Simulation summary

Calculations on the V_Pt^{×} defect in half-Heusler YPtSb (Pt-rich) with r²SCAN yield a formation energy of the unrelaxed defect of 1.99 eV and a change in net magnetisation of 0.0 μ_B.

With r²SCAN, we obtain for the V_Co^{×} defect in monoclinic CoTi2S4 in C2/m, #12 (Co-rich) a formation energy of the unrelaxed defect of 0.28 eV and a change in net magnetisation of 1.4 μ_B.

With r²SCAN, we obtain for the V_S^{×} defect in thiospinel CoRh2S4 in Fd-3m, #227 (S-rich) a formation energy of the unrelaxed defect of 3.20 eV and a change in net magnetisation of 0.0 μ_B.

Calculations on the V_Ge^{×} defect in tetragonal Ag6GeO4(SO4) in I41/amd, #141 (Ge-rich) with r²SCAN yield a formation energy of the unrelaxed defect of 9.92 eV.

Calculations on the V_Si^{×} defect in hexagonal Ti5Si3 (Si-rich) with r²SCAN yield a formation energy of the unrelaxed defect of 4.14 eV.

With r²SCAN, we obtain for a neutral Cr vacancy in L12 CrPt3 in Pm-3m (Cr-rich) a formation energy of the unrelaxed defect of 1.90 eV and a change in net magnetisation of 3.8 μ_B.

Calculations on a neutral B vacancy in IrB in Cmcm (B-rich) with r²SCAN yield a formation energy of the unrelaxed defect of 1.20 eV and a change in net magnetisation of 0.0 μ_B.

Calculations on the V_Y^{×} defect in hexagonal YMn6Ge6 in P6/mmm, #191 (Y-rich) with r²SCAN yield a formation energy of the unrelaxed defect of 4.01 eV and a change in net magnetisation of 0.0 μ_B.